{"formula": "GaAs (F-43m) with Hf on 6.25% of the Ga sites (1.4×10²¹ cm⁻³)", "case": "periodic array of neutral dopants, at the undoped r2SCAN lattice, no spin-orbit coupling", "xc": "HSE06 on r2SCAN geometries", "remark": "not checked against measurements", "calculated band gap of the undoped host [eV]": 1.300, "calculated change in the band gap on doping (between the host-like band edges) [eV]": 0.339}
{"formula": "2H-stacked WSe2 (P63/mmc) in which tellurium substitutes for 1% of the selenium atoms (impurity density 3.2×10²⁰ cm⁻³)", "case": "layered bulk, neutral dopants in a periodic supercell, undoped r2SCAN+rVV10 lattice parameters, without SOC", "xc": "TASK on r2SCAN+rVV10 geometries", "remark": "not checked against measurements", "calculated band gap of the undoped host [eV]": 1.395, "calculated gap between the doped cell's filled and empty bands (at the sampled k-points) [eV]": 1.385}
{"formula": "InAs (F-43m) with Sn on 3.12% of the As sites (5.6×10²⁰ cm⁻³)", "case": "periodic array of neutral dopants, at the undoped r2SCAN+rVV10 lattice, no spin-orbit coupling", "xc": "TASK on r2SCAN geometries", "remark": "not checked against measurements", "calculated band gap of the undoped host [eV]": 0.654}
{"formula": "Si3Ge (P-4m2) with V on 6.25% of the Ge sites (7.5×10²⁰ cm⁻³)", "case": "ordered alloy, periodic array of neutral dopants, at the undoped r2SCAN lattice, no spin-orbit coupling", "xc": "HSE06 on r2SCAN geometries", "remark": "not checked against measurements", "calculated band gap of the undoped host [eV]": 0.908, "calculated gap between the doped cell's filled and empty bands (at the sampled k-points) [eV]": 0.633}
{"formula": "Si3Ge (P-4m2) with Cd on 2.08% of the Si sites (7.5×10²⁰ cm⁻³)", "case": "ordered alloy, periodic array of neutral dopants, site beside 2 Si and 2 Ge, at the undoped r2SCAN lattice, site symmetry mm2, no spin-orbit coupling", "xc": "LAK on r2SCAN geometries", "remark": "not checked against measurements", "calculated band gap of the undoped host [eV]": 0.929}
{"formula": "cubic SiC (3C, F-43m) with 3.12% of the silicon atoms replaced by oxygen (1.5×10²¹ cm⁻³)", "case": "ordered neutral dopants, lattice constants fixed at pristine r2SCAN values, dopant site symmetry mm2, SOC neglected", "xc": "DFT-r2SCAN", "remark": "not checked against measurements", "calculated band gap of the undoped host [eV]": 1.720}
{"formula": "Zn2SnO4 (P4122) with 3.12% of the Zn atoms replaced by Ga (7.7×10²⁰ cm⁻³)", "case": "periodic supercell, dopant charge state q = 0, site next to 6 O, undoped r2SCAN cell parameters, site point group 2, SOC not included", "xc": "TASK on r2SCAN geometries", "remark": "not checked against measurements", "calculated band gap of the undoped host [eV]": 2.894}
{"formula": "GaN:Ca (P63mc, [Ca] = 1.2×10²¹ cm⁻³, 2.78% of Ga sites)", "case": "periodically doped with neutral impurities, r2SCAN cell parameters from before doping, excluding SOC", "xc": "TASK on r2SCAN geometries", "remark": "not checked against measurements", "calculated band gap of the undoped host [eV]": 2.987}
{"formula": "Mn-doped 4H-SiC (P6₃mc, 3.0×10²¹ cm⁻³, 6.25% of Si sites substituted)", "case": "r2SCAN cell dimensions of the dopant-free crystal, periodic neutral dopants, k site 4-fold coordinated by C, local point group 3m, spin-orbit effects excluded", "xc": "HSE06 on r2SCAN geometries", "remark": "not checked against measurements", "calculated band gap of the undoped host [eV]": 3.137}
{"formula": "thallium-doped InSb (F-43m) with a dopant concentration of 4.5×10²⁰ atoms/cm³ (3.12% of the indium replaced)", "case": "neutral dopants in a periodic supercell, lattice constants fixed at the undoped r2SCAN+rVV10 values, without SOC", "xc": "DFT-r2SCAN", "remark": "not checked against measurements", "calculated band gap of the undoped host [eV]": 0.106, "calculated gap between the doped cell's filled and empty bands (at the sampled k-points) [eV]": 0.049}
{"formula": "crystalline Si3Ge (P-4m2) with 1.9×10²⁰ cm⁻³ of Sb impurities at 1.56% Ge-site occupancy", "case": "neutral dopants arranged periodically in an ordered alloy, fixed undoped r2SCAN cell, without spin-orbit interaction", "xc": "DFT-r2SCAN", "remark": "not checked against measurements", "calculated band gap of the undoped host [eV]": 0.553}
{"formula": "chlorine-doped CdTe (F-43m) with a dopant concentration of 9.0×10²⁰ atoms/cm³ (6.25% of the tellurium replaced)", "case": "neutral dopants in a periodic supercell, lattice constants fixed at the undoped r2SCAN+rVV10 values, without SOC", "xc": "LAK on r2SCAN geometries", "remark": "not checked against measurements", "calculated band gap of the undoped host [eV]": 1.411}
{"formula": "CdTe (F-43m) with Na on 3.12% of the Cd sites (4.5×10²⁰ cm⁻³)", "case": "periodic array of neutral dopants, at the undoped r2SCAN+rVV10 lattice, no spin-orbit coupling", "xc": "DFT-r2SCAN", "remark": "not checked against measurements", "calculated band gap of the undoped host [eV]": 1.208}